First-principles data

When the reaction O-AlMe(OiPr)* + H → O-Al(OiPr)(CH2)* + H2 (hydrogen abstraction by a radical; following O-H* + AlMe2(OiPr) → O-AlMe(OiPr)* + CH4; the grafted Al is bonded to one O and one OH of the surface) on hydroxylated α-cristobalite SiO₂(101) with 4.9 single silanols per nm² (surface cell area 1.63 nm²) is calculated with ωB97M-V//r²SCAN+rVV10 (remark: not checked against measurements), the pre-reaction adsorption energy, negative when bound is 0.06 eV, the reaction energy with both reactants and products at infinite separation is -0.06 eV, the reaction energy from separated reactants to adsorbed products, before desorption is -0.15 eV and the ΔE_des of the gaseous product is 0.10 eV.
We ran HSE06-D3(BJ)//r²SCAN+rVV10 on the reaction GeH3(g) + H* → GeH4(g) (abstraction by a radical) at a surface Si atom on hydrogen-covered silicon (110) surface (surface cell area 1.25 nm²) (remark: not checked against measurements) and found that its pre-reaction adsorption energy, negative when bound is -0.29 eV, its reaction energy with both reactants and products at infinite separation is -0.29 eV, its reaction energy from separated reactants to adsorbed products, before desorption is -0.53 eV and its ΔE_des of the gaseous product is 0.25 eV.